amorphous HfO2 with 6.7 OH per nm², N atom (in C4H12HfN2; bonded to 2 C and Hf, and to Hf of the surface) of the adsorbed product of the step O-H* + O-Hf(NMe2)3* → (O)2Hf(NMe2)2* + HNMe2 (earlier: Hf(NMe2)4 binds at O-H and loses NMe2 as HNMe2), coverage 0.84 per nm²; r²SCAN+rVV10 (remark: one small patch, and a learned potential made the glass; the product may have lower forms); min. N-C bond distance 1.46 Å; longest N–C bond 1.47 Å; d(N–Hf) 2.28 Å; adsorbate–surface N–Hf bond length 2.32 Å; height along the surface normal, measured from the adsorbate-free slab's topmost heavy atom -0.8 Å